DFT results

SiF₂I₂ adsorbate on (021)-oriented C49 TiSi₂ terminated by its Si plane (lattice constants a < c < b) by detailed balance with unit sticking on r2SCAN+rVV10//rev-vdW-DF2 (remark: the same calculation in rev-vdW-DF2 missed its lab check on binding energies) -> log10 of the desorption rate constant in s⁻¹ (200 °C) 12.9, log10 of the desorption rate constant in s⁻¹ (300 °C) 13.5, log10 of the desorption rate constant in s⁻¹ (400 °C) 13.9
RhCp(CO)2 adsorbed on Rh(111) by detailed balance with unit sticking on optB88-vdW//rev-vdW-DF2 (remark: the same calculation in rev-vdW-DF2 missed its lab check on binding energies) -> log10 of the desorption rate constant in s⁻¹ (200 °C) -15.2, log10 of the desorption rate constant in s⁻¹ (300 °C) -9.4, log10 of the desorption rate constant in s⁻¹ (400 °C) -5.4
PhEt adsorbed on Ru(10-11), PhEt: ethylbenzene by detailed balance with unit sticking on optB88-vdW//rev-vdW-DF2 (remark: the same calculation in rev-vdW-DF2 missed its lab check on binding energies) -> log10 of the desorption rate constant in s⁻¹ (200 °C) -8.8, log10 of the desorption rate constant in s⁻¹ (300 °C) -4.0, log10 of the desorption rate constant in s⁻¹ (400 °C) -0.6
NiI2 adsorbed on Al/Ni-terminated NiAl(110) by detailed balance with unit sticking on optB88-vdW//rev-vdW-DF2 (remark: the same calculation in rev-vdW-DF2 missed its lab check on binding energies) -> log10 of the desorption rate constant in s⁻¹ (200 °C) -19.3, log10 of the desorption rate constant in s⁻¹ (300 °C) -12.9, log10 of the desorption rate constant in s⁻¹ (400 °C) -8.4
CoCp2 adsorbed on Al/Co-terminated CoAl(110) by detailed balance with unit sticking on r2SCAN+rVV10//rev-vdW-DF2 (remark: the same calculation in rev-vdW-DF2 missed its lab check on binding energies; the program warned about an electronic state; the slab's lower magnetic state isn't used) -> log10 of the desorption rate constant in s⁻¹ (200 °C) 3.0, log10 of the desorption rate constant in s⁻¹ (300 °C) 5.7, log10 of the desorption rate constant in s⁻¹ (400 °C) 7.6
Al(CH3)2I adsorbed on Mo(111) by detailed balance with unit sticking on optB88-vdW//rev-vdW-DF2 (remark: the same calculation in rev-vdW-DF2 missed its lab check on binding energies; some starts fell apart, so it may be short-lived) -> log10 of the desorption rate constant in s⁻¹ (200 °C) -16.9, log10 of the desorption rate constant in s⁻¹ (300 °C) -10.7, log10 of the desorption rate constant in s⁻¹ (400 °C) -6.4
Al(C2H5)Br2 adsorbed on Al-terminated Al3Ti(110) by detailed balance with unit sticking on RPBE//rev-vdW-DF2 (remark: the same calculation in rev-vdW-DF2 missed its lab check on binding energies; some starts fell apart, so it may be short-lived) -> log10 of the desorption rate constant in s⁻¹ (200 °C) 8.6, log10 of the desorption rate constant in s⁻¹ (300 °C) 10.2, log10 of the desorption rate constant in s⁻¹ (400 °C) 11.2
CH2NH adsorbed on Si-terminated hexagonal MoSi2(10-11) by detailed balance with unit sticking on RPBE//rev-vdW-DF2 (remark: the same calculation in rev-vdW-DF2 missed its lab check on binding energies) -> log10 of the desorption rate constant in s⁻¹ (200 °C) 4.9, log10 of the desorption rate constant in s⁻¹ (300 °C) 7.2, log10 of the desorption rate constant in s⁻¹ (400 °C) 8.8
CH₂CCHCCH adsorbate on the aluminum-terminated (001) face of θ-CuAl₂ by detailed balance with unit sticking on r2SCAN+rVV10//rev-vdW-DF2 (remark: the same calculation in rev-vdW-DF2 missed its lab check on binding energies) -> log10 of the desorption rate constant in s⁻¹ (200 °C) -18.3, log10 of the desorption rate constant in s⁻¹ (300 °C) -11.6, log10 of the desorption rate constant in s⁻¹ (400 °C) -6.9
WO₂F₂/W(110) by detailed balance with unit sticking on rev-vdW-DF2 (remark: this method missed its lab check on binding energies) -> log10 of the desorption rate constant in s⁻¹ (200 °C) -21.5, log10 of the desorption rate constant in s⁻¹ (300 °C) -14.7, log10 of the desorption rate constant in s⁻¹ (400 °C) -9.9
Al(dmap)(CH3)2 adsorbed on Cu(111), dmap: 1-dimethylamino-2-propoxide by detailed balance with unit sticking on optB88-vdW//rev-vdW-DF2 (remark: the same calculation in rev-vdW-DF2 missed its lab check on binding energies) -> log10 of the desorption rate constant in s⁻¹ (200 °C) 6.4, log10 of the desorption rate constant in s⁻¹ (300 °C) 8.3, log10 of the desorption rate constant in s⁻¹ (400 °C) 9.7
CH₂NH adsorbed on the Al/Rh-terminated RhAl(110) surface by detailed balance with unit sticking on optB88-vdW//rev-vdW-DF2 (remark: the same calculation in rev-vdW-DF2 missed its lab check on binding energies) -> log10 of the desorption rate constant in s⁻¹ (200 °C) 4.3, log10 of the desorption rate constant in s⁻¹ (300 °C) 6.6, log10 of the desorption rate constant in s⁻¹ (400 °C) 8.2
Ir(EtCp)(cod) adsorbed on Ir(211), cod: 1,5-cyclooctadiene by detailed balance with unit sticking on rev-vdW-DF2 (remark: this method missed its lab check on binding energies) -> log10 of the desorption rate constant in s⁻¹ (200 °C) -26.5, log10 of the desorption rate constant in s⁻¹ (300 °C) -18.3, log10 of the desorption rate constant in s⁻¹ (400 °C) -12.5
CH₃OH/Ni(111) by detailed balance with unit sticking on rev-vdW-DF2 (remark: this method missed its lab check on binding energies) -> log10 of the desorption rate constant in s⁻¹ (200 °C) 10.4, log10 of the desorption rate constant in s⁻¹ (300 °C) 11.3, log10 of the desorption rate constant in s⁻¹ (400 °C) 11.9
AlCl/Co(0001) by detailed balance with unit sticking on RPBE//rev-vdW-DF2 (remark: the same calculation in rev-vdW-DF2 missed its lab check on binding energies) -> log10 of the desorption rate constant in s⁻¹ (200 °C) -7.7, log10 of the desorption rate constant in s⁻¹ (300 °C) -3.7, log10 of the desorption rate constant in s⁻¹ (400 °C) -0.9
surface-bound SiH₃F on silicon-terminated TaSi₂(101̄2) by detailed balance with unit sticking on optB88-vdW//rev-vdW-DF2 (remark: the same calculation in rev-vdW-DF2 missed its lab check on binding energies; some starts fell apart, so it may be short-lived) -> log10 of the desorption rate constant in s⁻¹ (200 °C) 8.4, log10 of the desorption rate constant in s⁻¹ (300 °C) 9.8, log10 of the desorption rate constant in s⁻¹ (400 °C) 10.8
AlCp adsorbed on Al-terminated Al3Ta(110) by detailed balance with unit sticking on RPBE//rev-vdW-DF2 (remark: the same calculation in rev-vdW-DF2 missed its lab check on binding energies) -> log10 of the desorption rate constant in s⁻¹ (200 °C) 10.7, log10 of the desorption rate constant in s⁻¹ (300 °C) 11.6, log10 of the desorption rate constant in s⁻¹ (400 °C) 12.3
surface-bound CH₃NH₂ on silicon-terminated NiSi₂(111) by detailed balance with unit sticking on optB88-vdW//rev-vdW-DF2 (remark: the same calculation in rev-vdW-DF2 missed its lab check on binding energies) -> log10 of the desorption rate constant in s⁻¹ (200 °C) 6.1, log10 of the desorption rate constant in s⁻¹ (300 °C) 7.8, log10 of the desorption rate constant in s⁻¹ (400 °C) 9.1
AlH₂(CH₃) adsorbed on the Al-terminated (110) surface of γ-TiAl by detailed balance with unit sticking on rev-vdW-DF2 (remark: this method missed its lab check on binding energies) -> log10 of the desorption rate constant in s⁻¹ (200 °C) -3.8, log10 of the desorption rate constant in s⁻¹ (300 °C) -0.2, log10 of the desorption rate constant in s⁻¹ (400 °C) 2.3
surface-bound SiO on silicon-terminated NbSi₂(101̄2) by detailed balance with unit sticking on r2SCAN+rVV10//rev-vdW-DF2 (remark: the same calculation in rev-vdW-DF2 missed its lab check on binding energies) -> log10 of the desorption rate constant in s⁻¹ (200 °C) -15.0, log10 of the desorption rate constant in s⁻¹ (300 °C) -9.5, log10 of the desorption rate constant in s⁻¹ (400 °C) -5.7
CH₃NHCH₂CH₂N(CH₃)CH₃ adsorbed on the Ni/Si-terminated NiSi(111) surface by detailed balance with unit sticking on r2SCAN+rVV10//rev-vdW-DF2 (remark: the same calculation in rev-vdW-DF2 missed its lab check on binding energies) -> log10 of the desorption rate constant in s⁻¹ (200 °C) -1.6, log10 of the desorption rate constant in s⁻¹ (300 °C) 2.1, log10 of the desorption rate constant in s⁻¹ (400 °C) 4.7
CH₃NH₂(ads) on the mixed Sc–Si termination of ScSi(010) (unit cell edges c < a < b) by detailed balance with unit sticking on rev-vdW-DF2 (remark: this method missed its lab check on binding energies; the program warned about an electronic state) -> log10 of the desorption rate constant in s⁻¹ (200 °C) 4.4, log10 of the desorption rate constant in s⁻¹ (300 °C) 6.4, log10 of the desorption rate constant in s⁻¹ (400 °C) 7.7
CO adsorbed on Si-terminated CoSi2(111) by detailed balance with unit sticking on optB88-vdW//rev-vdW-DF2 (remark: the same calculation in rev-vdW-DF2 missed its lab check on binding energies) -> log10 of the desorption rate constant in s⁻¹ (200 °C) 1.3, log10 of the desorption rate constant in s⁻¹ (300 °C) 3.9, log10 of the desorption rate constant in s⁻¹ (400 °C) 5.6
RhH(PF₃)₄/RhSi(011) (MnP-type, Si-terminated, axes b < a < c) by detailed balance with unit sticking on r2SCAN+rVV10//rev-vdW-DF2 (remark: the same calculation in rev-vdW-DF2 missed its lab check on binding energies) -> log10 of the desorption rate constant in s⁻¹ (200 °C) 9.6, log10 of the desorption rate constant in s⁻¹ (300 °C) 10.9, log10 of the desorption rate constant in s⁻¹ (400 °C) 11.8